Compound	Symmetry	System	Method	Remark	Result
clean m-HfO2(-111) surface with an adsorbed Co_4 cluster	-	lowest flat-lying form	r2SCAN+rVV10	-	minimum Co–Co distance within the cluster 2.27 angstrom; shortest adsorbate–O(surface) distance 1.96 angstrom; Q_Bader of the cluster 0.50 e; Σm_Hirshfeld over the cluster atoms (spin only) 8.1 Bohr magnetons; adhesion energy relative to the free cluster frozen in its supported geometry (positive = bound) 5.26 eV
the reaction chd* → cyclo[CH2CHCHCHCHCH]* + H* on Mo(110)	-	chd: 1,3-cyclohexadiene	harmonic transition-state theory on rev-vdW-DF2	this method missed its lab check on barriers	log10 of the rate constant of the forward reaction in s⁻¹ at 200 °C 11.7; log10 of the rate constant of the forward reaction in s⁻¹ at 300 °C 12.0; log10 of the rate constant of the forward reaction in s⁻¹ at 400 °C 12.2; log10 of the backward rate constant in site⁻¹ s⁻¹ at 300 °C and unit coverages 5.7; log10 of the reactive sticking probability at 300 °C 0.0
the aqueous cleavage of the Si-Si bond of SiH2(OH)-SiH3 (a cluster model of silicon) by HF	-	3 further explicit waters, etchant at 1 mol/L, associative path	r2SCAN-D4/SMD//B3LYP-D4	this method missed its lab check	free energy of the pre-reaction complex with respect to the isolated reactants at 25 °C 16.1 kJ/mol; G_rel of the 1st intermediate (adduct, T = 25 °C, referenced to separated reactants) 50.1 kJ/mol; Gibbs free energy of TS2 (Si–Si bond cleavage) relative to the separated reactants at 25 °C 77.9 kJ/mol; relative free energy of the bond-cleaved second intermediate bearing a new group on its center (25 °C, sum of isolated reactants set to zero) 63.8 kJ/mol; Gibbs free energy of the product complex relative to the separated reactants at 25 °C -97.1 kJ/mol
Rh substituting for Ta in amorphous Ni50Ta50	-	mean over sites	PBEsol on r2SCAN geometries	the same calculation in r2SCAN missed its lab check; a learned potential made the glass; only 2 sites gave a value; sites were chosen for an easy hop of the host's atom	vacancy-hop activation energy relative to Ta self-diffusion (migration barrier difference minus binding energy) 0.88 eV
first intermediate in the aqueous cleavage of the Si-O bond of Si(OH)2F-OSiH3 (a cluster model of SiO2) by acid hydrolysis with H3O⁺	-	3 further explicit waters, etchant at 1 mol/L, associative path; at this point: adduct	B3LYP-D4/C-PCM	-	Si(central)–O(leaving) bond length 1.641 angstrom
outward diffusion of N at the Si-terminated MnP-type RhSi(011) surface	-	axes b < a < c, 1.3 N atoms/nm², from its most stable site up to 2.15 Å deep to that on the surface	RPBE on rescaled rev-vdW-DF2 geometries	not checked against measurements	overall ΔE‡ (no ZPE correction) 0.58 eV
gas-phase RuOCl4 fragmenting into RuOCl3 and atomic chlorine	-	-	B2GP-PLYP-D3(BJ)//ωB97X-D3(BJ)	not checked against measurements	BDE(0 K) 1.88 eV
N replacing O, plus added H, near the interface of an amorphous Al2O3 layer on amorphous InGaZnO4	-	2.5 Å into the amorphous InGaZnO4 from interface 1	HSE06	one site in one model	net spin moment, q = 0 0.00 Bohr magnetons
vanadium adatom on the silicon/vanadium-terminated (11-20) face of C40-type VSi2	-	ideal cut, lowest-energy termination	PBEsol	the same calculation in r2SCAN missed its lab check on pure metals' adatoms; its lowest form is V on Si's site plus Si adatom; a lower path may exist; may include the magnetism of the slab's underside; uses lower magnetic states in which it wasn't relaxed; this ideal face wouldn't be stable in equilibrium	Em (∥ [001]) 2.26 eV; activation energy Q for [001] diffusion, formation plus migration, at exact stoichiometry and 300 °C 3.57 eV; migration energy in the [001] direction referenced to the lowest metastable state on the path 1.56 eV; Em⊥, migration barrier perpendicular to the [001] direction 1.64 eV; sum of formation and migration energies for diffusion across [001], stoichiometric composition at 300 °C 2.95 eV; transition-state energy above the lowest-lying metastable state on the migration path across [001] 0.94 eV
single Al interstitial in amorphous SiOₓ, x = 1.75	-	mean over cells' lowest sites	DD-PBE0 on r2SCAN geometries	not checked against measurements; the glass is a bond-switching model	trap level Et − Ev (+/3+) 2.00 eV; trap level Et − Ev (0/+) 4.82 eV
vacuum-separated ZrO2 (001) slab containing 6 cation planes and constructed from the antipolar orthorhombic structure (space group Pbca)	-	indexed on a 10.1 × 5.3 × 5.1 Å cell, at +1.5% biaxial strain, bare	PBEsol on r2SCAN+rVV10 geometries	not checked against measurements	surface energy γ (mean of both faces, relative to the equally strained crystal) 1.57 J/m²; total energy referenced to the zero-strain bulk monoclinic phase (space group P21/c) 515.5 meV per cation; E_bulk(parent crystal, same strain) − E_bulk(monoclinic P21/c, unstrained) 68.7 meV per cation; absolute value of the vacuum-level discontinuity across the film 0.00 eV
gas-phase dissociative ionization e⁻ + GaMe(iBu) → Ga(iBu) + CH3⁺ + 2 e⁻	-	-	B2GP-PLYP-D3(BJ)//ωB97X-D3(BJ)	not checked against measurements	thermodynamic threshold (T = 0 K) 11.22 eV
the reaction CH3CH* → CH3C* + H* on Ni/Si-terminated NiSi(111)	-	-	rev-vdW-DF2	not checked against measurements	reaction energy at infinite separation of the adsorbed species 0.04 eV
loss of one H atom from adsorbed CHNH2 to the surface, forming CNH2* and H*, on Si-terminated TaSi2(10-12)	-	-	rev-vdW-DF2	the surface itself rearranges	transition-state C–H bond length for the bond being broken 1.61 angstrom; absolute value of the transition-state imaginary frequency, frozen slab 1091 cm⁻¹; net Bader charge of the adsorbate at the transition state -1.27 e; ΔZPE‡ (forward) -0.15 eV
amorphous In-Ga-Zn-O (In:Ga:Zn = 1:3:6)	-	In atom (neighbours O at 2.05, 2.09, 2.14, 2.18 and 2.20 Å; nearest metal Zn at 2.92 Å; 5.15 Å from the defect) at an O vacancy (charge +1; the missing O was bonded to 1 In, 2 Ga and 1 Zn; nearest metals Ga at 1.7 Å, Zn at 2.2 Å, In at 2.6 Å, Ga at 2.8 Å and Ga at 3.1 Å)	HSE06 on r2SCAN geometries	not checked against measurements; a learned potential made the glass; this method's Ga and In couplings were 30 to 70% too small in two measured radicals; the isotropic part lacks core polarization; this form is never the stable one in HSE06	¹¹⁵In Fermi contact hyperfine coupling 51.2 MHz; smallest-magnitude principal value of the ¹¹⁵In hyperfine tensor 48.9 MHz; intermediate-magnitude principal value of the ¹¹⁵In hyperfine tensor 49.3 MHz; ¹¹⁵In HFCC (largest-magnitude principal component) 55.3 MHz
outdiffusion of atomic boron at the aluminum/scandium-terminated Al3Sc(111) surface	-	1.1 B atoms/nm², from its most stable site 2.15 to 4.3 Å deep to that up to 2.15 Å deep	r2SCAN+rVV10 + harmonic transition-state theory on rescaled rev-vdW-DF2 geometries and vibrations	not checked against measurements; a host atom moved far off its site	base-10 logarithm of the rate constant in s⁻¹ at 200 °C -4.5; base-10 logarithm of the rate constant in s⁻¹ at 300 °C -1.5; base-10 logarithm of the rate constant in s⁻¹ at 400 °C 0.6
Co	P6_3/mmc, No. 194	open [1-100] step on the (0001) surface, unreconstructed, one layer high, from the vicinal (11-24) surface with terraces 2.5 Å wide, mean of two alternating steps	r2SCAN+rVV10 on rescaled PBEsol geometries	such dipoles came out smaller than the few measured ones	electric dipole moment of one repeat length of step (positive for work function change ΔΦ < 0) 0.251 D
the reaction N2* → 2 N* on Ir(111)	-	-	optB88-vdW//rev-vdW-DF2	not checked against measurements	reaction energy at infinite separation of the adsorbed species 0.08 eV
a-InGaZnO4 (cooling rate 270 K/ps)	-	O atom (bonded to 1 In, 1 Ga and 2 Zn; 3.18 Å from the defect) at an O vacancy holding two H (charge +2; as one H on metal and a hydroxyl; the missing O was bonded to 2 In and 2 Zn; nearest metals Zn at 1.7 Å, Zn at 1.9 Å, In at 2.9 Å, In at 3.4 Å and Ga at 3.5 Å)	HSE06 on r2SCAN geometries	such values missed their lab check; a learned potential made the glass; includes a lasting rearrangement of the glass	¹⁷O quadrupole coupling C_Q (eQV_zz/h) 2.31 MHz
amorphous Ga-Zn mixed oxide with a molar Ga-to-Zn ratio of 1:5	-	O atom (bonded to 4 Zn; 3.01 Å from the defect) at an O vacancy holding two H (charge +2; as one H on metal and a hydroxyl; the missing O was bonded to 4 Zn; nearest metals Zn at 2.1 Å, Zn at 2.2 Å, Zn at 2.3 Å, Zn at 2.8 Å and Zn at 3.7 Å)	HSE06 on r2SCAN geometries	such values missed their lab check; a learned potential made the glass	¹⁷O quadrupole coupling C_Q (eQV_zz/h) -2.53 MHz
amorphous In-Ga-Zn-O (In:Ga:Zn = 2:1:1)	-	In atom (bonded to 6 O; 2.89 Å from the defect) at interstitial H (charge -1; as a hydroxyl; nearest metals Ga at 2.5 Å, Ga at 2.6 Å, In at 2.7 Å, In at 2.7 Å and In at 2.8 Å)	LAK on r2SCAN geometries	such values missed their lab check, which had only other elements; a learned potential made the glass; metals trap two of the electrons, and in HSE06 such forms are almost never as stable as charge +1; includes a lasting rearrangement of the glass	C_Q(¹¹⁵In) 203 MHz
4H-SiC	-	Ti substitutional on Si next to a Si monovacancy (Ti_Si–V_Si), 4H polytype, charge -3, spin 1/2, on the hexagonal site of Si and the quasi-cubic site of Si, about C1 symmetry, nucleus: Ti with 4 C at 1.85 to 2.19 Å, part of the defect, 4.32 Å from the atom with the most spin	HSE06	-	spin density integrated over the atom's Voronoi cell 0.006 electrons; integrated p spin density inside the atomic PAW sphere 0.001 electrons; Nd↑ − Nd↓ in the atom's PAW sphere 0.005 electrons
Ga-substituted wurtzite Al0.67Sc0.33N (33.3% cation-site substitution)	-	stress-free, one quasi-random Sc16Al16Ga16N48 cell	r2SCAN+rVV10	-	mean Bader charge on Al atoms 2.49 e; mean Bader charge on Ga atoms 1.64 e; mean Bader charge on Sc atoms 1.89 e; mean Bader charge on N atoms -2.01 e
gas-phase reaction WCl5 + HI → WCl4I + HCl	-	-	ωB97M-V//ωB97X-D3(BJ)	-	ratio of the Eckart tunneling-corrected to the uncorrected rate constant for the highest TS at 100 °C 1.3; ratio of the Eckart tunneling-corrected to the uncorrected rate constant for the highest TS at 200 °C 1.2; ratio of the Eckart tunneling-corrected to the uncorrected rate constant for the highest TS at 300 °C 1.1; ratio of the Eckart tunneling-corrected to the uncorrected rate constant for the highest TS at 400 °C 1.1
gaseous Ru(C4H6)(CO)	-	name: (butadiene)(carbonyl)ruthenium	ωB97X-D3(BJ)	-	ZPVE 2.642 eV
self-trapped-hole peroxide center with net charge +2 in amorphous In-Zn mixed oxide ([In]:[Zn] = 1:2)	-	mean over sites at the top of the valence band	r²SCAN	a learned potential made the glass; not checked against measurements, and a related check on crystals missed	trap depth Ec − Et (0/2+) 1.19 eV; trap level Et − Ev (0/2+) -0.23 eV
loss of one H atom from adsorbed CHOH to the Co/Si-terminated CoSi2(110) surface, leaving COH* and H*	-	-	optB88-vdW//rev-vdW-DF2	the same calculation in rev-vdW-DF2 missed its lab check	activation barrier relative to the adsorbed reactant 1.08 eV
SnF4(001) slab	-	reaction Sn* + 4 F* + 4 HCl(g) → Sn vacancy + SnCl4(g) + 4 HF(g) at a top Sn atom (originally bonded to 6 F), 1.65 nm² cell	r2SCAN+rVV10	this method missed its lab check on which materials etch	ΔE_rxn per atom removed (overall reaction) 3.10 eV
diamond cubic Si	-	substitutional Pt impurity (Pt_Si)	r²SCAN	the spin is unsure	number of unpaired electrons (q = +2) 0.0; number of unpaired electrons (q = +1) 1; number of unpaired electrons (q = 0) 0.0; number of unpaired electrons (q = -1) 1; local magnetic moment on the Pt atom in charge state +1, within its PAW sphere 0.18 Bohr magnetons; local magnetic moment on the Pt atom in charge state -1, within its PAW sphere 0.20 Bohr magnetons
intermediate in the gas-phase ligand-exchange reaction Ti(CH3)Cl3 + AlH3 → TiH(CH3)Cl2 + AlH2Cl	-	singlet, with both the old and the new bonds	ωB97M-V//ωB97X-D3(BJ)	not checked against measurements	ΔH_298 with respect to the isolated reactants -81.0 kJ/mol
gas-phase electron-impact dissociative ionization CF3COOH + e⁻ → H⁺ + CF3CO2 + 2e⁻	-	parent molecule: trifluoroacetic acid	PBE0-D3(BJ)//ωB97X-D3(BJ)	-	thermodynamic threshold (T = 0 K) 18.23 eV
c-BN	-	S substitutional on N (S_N), in its lowest form at each charge	DD-r2SCAN	not checked against measurements	one third of the trace of the isotropic elastic dipole tensor, Tr(P)/3, in the +1 charge state with the Fermi energy at the valence-band edge (positive if the defect expands the lattice) 23.7 eV